Simulation summary

With r2SCAN+rVV10, we obtain for one H2O molecule in Nb$_2$O$_5$ in the amorphous state (single-cell bottleneck, center-to-nearest-atom distance 1.68 Å in the pristine glass, closest approach 1.69 Å between H and O, evaluated at the transition state) (remark: a learned potential made the glass; bonds of the glass change; for the intact gas, which may also react with the glass; what the saddle joins is unconfirmed; the barrier is only a lower bound for its path; one of the path's saddles is unconfirmed, so the barrier may be too low; a lower path may be missing) a 7th highest guest harmonic frequency in the frozen-host approximation of 320 1/cm and a 8th highest guest harmonic frequency in the frozen-host approximation of 290 1/cm.

Calculations on one NH3 molecule in a-SiCN:H with 21 at.% H (modeled as Si$_{46}$N$_{32}$C$_{26}$H$_{28}$) (at one cell's bottleneck, in a ring of 7 Si, 2 C and 5 N atoms, centred 1.33 Å from the nearest atom of the undisturbed glass, closest contact H to H 1.70 Å, at the transition state) with r2SCAN+rVV10 (remark: the glass is a bond-switching model; bonds of the glass change; for the intact gas, which may also react with the glass; counted from a lower form of the glass; a lower path may be missing) yield a 7th highest guest harmonic frequency in the frozen-host approximation of 690 1/cm, a 8th highest guest harmonic frequency in the frozen-host approximation of 560 1/cm, a 9th highest guest harmonic frequency in the frozen-host approximation of 450 1/cm, a 10th highest guest harmonic frequency in the frozen-host approximation of 300 1/cm and a 11th highest guest harmonic frequency in the frozen-host approximation of 260 1/cm.

Calculations on one Ne atom in SnO$_2$ in the amorphous state (solute at rest in its lowest-energy site in one amorphous cell, centred 1.88 Å from the nearest atom of the solute-free host, minimum solute–host separation r(Ne–O) = 2.38 Å) with r2SCAN+rVV10 (remark: a learned potential made the glass) yield a largest harmonic wavenumber of the guest species with the host immobilized of 290 1/cm, a rigid-host harmonic frequency ω of guest mode 2 (in descending order of frequency) of 190 1/cm and a 3rd largest harmonic wavenumber of the guest species with the host immobilized of 130 1/cm.

With r2SCAN+rVV10, we obtain for one H2 molecule in Na$_2$Si$_2$O$_5$ in the amorphous state (solute at rest in its lowest-energy site in one amorphous cell, centred 2.38 Å from the nearest atom of the solute-free host, minimum solute–host separation r(H–O) = 2.15 Å) (remark: a learned potential made the glass) a largest harmonic wavenumber of the guest species with the host immobilized of 4120 1/cm, a rigid-host harmonic frequency ω of guest mode 2 (in descending order of frequency) of 780 1/cm, a 3rd largest harmonic wavenumber of the guest species with the host immobilized of 750 1/cm, a 4th highest guest harmonic frequency in the frozen-host approximation of 370 1/cm, a 5th highest guest harmonic frequency in the frozen-host approximation of 300 1/cm and a 6th highest guest harmonic frequency in the frozen-host approximation of 250 1/cm.

With r2SCAN+rVV10, we obtain for one He atom in In$_2$O$_3$ in the amorphous state (at one cell's bottleneck, in a ring of 4 In and 4 O atoms, centred 1.41 Å from the nearest atom of the undisturbed glass, closest contact He to In 2.17 Å, at the transition state) (remark: a learned potential made the glass; bonds of the glass change) a largest harmonic wavenumber of the guest species with the host immobilized of 610 1/cm and a rigid-host harmonic frequency ω of guest mode 2 (in descending order of frequency) of 490 1/cm.

Calculations on one Kr atom in amorphous TiSi2O6 (at one cell's lowest site, centred 3.07 Å from the nearest atom of the undisturbed glass, closest contact Kr to O 3.17 Å, at rest) with r2SCAN+rVV10 (remark: a learned potential made the glass) yield a largest harmonic wavenumber of the guest species with the host immobilized of 80 1/cm, a rigid-host harmonic frequency ω of guest mode 2 (in descending order of frequency) of 40 1/cm and a 3rd largest harmonic wavenumber of the guest species with the host immobilized of 30 1/cm.

With r2SCAN+rVV10, we obtain for one He atom in borosilicate glass with an atomic ratio B:Si = 4:15 (modeled as Si$_{30}$B$_8$O$_{72}$) (at one cell's bottleneck, in a ring of 8 Si, 2 B and 10 O atoms, centred 2.48 Å from the nearest atom of the undisturbed glass, closest contact He to O 2.55 Å, at the transition state) (remark: the glass is a bond-switching model) a largest harmonic wavenumber of the guest species with the host immobilized of 340 1/cm and a rigid-host harmonic frequency ω of guest mode 2 (in descending order of frequency) of 160 1/cm.

With r2SCAN+rVV10, we obtain for one CH4 molecule in amorphous GeS2 (at one cell's lowest site, centred 2.98 Å from the nearest atom of the undisturbed glass, closest contact H to S 2.77 Å, at rest) (remark: a learned potential made the glass) a 7th highest guest harmonic frequency in the frozen-host approximation of 1320 1/cm, a 8th highest guest harmonic frequency in the frozen-host approximation of 1310 1/cm, a 9th highest guest harmonic frequency in the frozen-host approximation of 1290 1/cm, a 10th highest guest harmonic frequency in the frozen-host approximation of 280 1/cm, a 11th highest guest harmonic frequency in the frozen-host approximation of 200 1/cm and a 12th highest guest harmonic frequency in the frozen-host approximation of 180 1/cm.

Calculations on one N2 molecule in Y$_2$Si$_2$O$_7$ in the amorphous state (at one cell's bottleneck, in a ring of 2 Y, 3 Si and 5 O atoms, centred 1.71 Å from the nearest atom of the undisturbed glass, closest contact N to O 2.18 Å, at the transition state) with r2SCAN+rVV10 (remark: a learned potential made the glass) yield a largest harmonic wavenumber of the guest species with the host immobilized of 2470 1/cm, a rigid-host harmonic frequency ω of guest mode 2 (in descending order of frequency) of 430 1/cm, a 3rd largest harmonic wavenumber of the guest species with the host immobilized of 350 1/cm, a 4th highest guest harmonic frequency in the frozen-host approximation of 290 1/cm and a 5th highest guest harmonic frequency in the frozen-host approximation of 210 1/cm.

With r2SCAN+rVV10, we obtain for one N2 molecule in MgSiO$_3$ in the amorphous state (solute at rest in its lowest-energy site in one amorphous cell, centred 2.58 Å from the nearest atom of the solute-free host, minimum solute–host separation r(N–Mg) = 2.44 Å) (remark: a learned potential made the glass) a largest harmonic wavenumber of the guest species with the host immobilized of 2490 1/cm, a rigid-host harmonic frequency ω of guest mode 2 (in descending order of frequency) of 290 1/cm, a 3rd largest harmonic wavenumber of the guest species with the host immobilized of 210 1/cm, a 4th highest guest harmonic frequency in the frozen-host approximation of 180 1/cm, a 5th highest guest harmonic frequency in the frozen-host approximation of 110 1/cm and a 6th highest guest harmonic frequency in the frozen-host approximation of 80 1/cm.

With r2SCAN+rVV10, we obtain for one Kr atom in organosilicate glass (SiCOH) with one methyl group to each Si (modelled as Si22C22O33H66) (at one cell's lowest site, centred 2.84 Å from the nearest atom of the undisturbed glass, closest contact Kr to H 2.95 Å, at rest) (remark: the glass is a bond-switching model) a largest harmonic wavenumber of the guest species with the host immobilized of 50 1/cm, a rigid-host harmonic frequency ω of guest mode 2 (in descending order of frequency) of 40 1/cm and a 3rd largest harmonic wavenumber of the guest species with the host immobilized of 30 1/cm.

With r2SCAN+rVV10, we obtain for one He atom in amorphous Ta3N5 (at one cell's bottleneck, in a ring of 4 Ta and 4 N atoms, centred 1.66 Å from the nearest atom of the undisturbed glass, closest contact He to N 1.94 Å, at the transition state) (remark: a learned potential made the glass) a largest harmonic wavenumber of the guest species with the host immobilized of 930 1/cm and a rigid-host harmonic frequency ω of guest mode 2 (in descending order of frequency) of 560 1/cm.